Computed values

Compound; Space group; Theory; E_f [eV atom⁻¹]
Ca2La2O2S3; C2/m; MACE-MPA-0 (machine-learned potential); -2.61